Computed values

formula & symmetry & system & theory & remark & result \\
\hline
ZnRh$_4$Mg$_2$Si & P4/mmm, tetragonal & - & GGA-PBEsol & - & N(E) within ~0.2 eV of E$_F$ 0.303 states/eV per atom; G$_{VRH}$ 89.97 GPa; VRH Young's modulus 231.2 GPa; elastic modulus C$_{11}$ 309.0 GPa; elastic modulus C$_{12}$ 110.6 GPa; elastic modulus C$_{13}$ 125.0 GPa \\
Cu2ZnGeSeSTe2 & Cm & on the lattice of Cu2ZnSiSeSTe2 & r²SCAN & - & mean nearest-neighbour distance 2.365 Å; average of the 4 shortest interatomic distances from the Ge site 2.473 Å \\
BaCF & C2/m, monoclinic & (001) biaxial strain, ε = +2.4% & r²SCAN & - & volume per atom 22.0 Å3/atom \\
wurtzite gallium nitride & - & +1.2% uniaxial strain parallel to [1-100] & PET-MAD-S 1.6 (machine-learned potential) & - & strain-induced change in total energy 1.451 meV per atom; uniaxial stress (tension positive) 3.459 GPa \\
MgSiPSb & I2$_1$2$_1$2$_1$, orthorhombic & - & LDA+SOC & - & computed direct band gap 0.545 eV \\
Re$_2$WS$_2$Se$_4$ & Cm, monoclinic & - & r2SCAN+D3(BJ) & doubtful: the gap is so narrow that the bands may be inverted & hole conductivity effective mass (directional harmonic mean) 1.453 mₑ \\
ZrZnCu$_2$Se$_4$ & I-42m, tetragonal & [001]–[100] shear strain: +4.5% & HSE & - & computed direct band gap 1.835 eV \\
NiRu$_2$W & P4/mmm, tetragonal & -1% uniaxial strain parallel to [001] & r²SCAN & without LO-TO splitting & highest phonon wavenumber at q = 0 (without LO–TO splitting) 236 cm-1 \\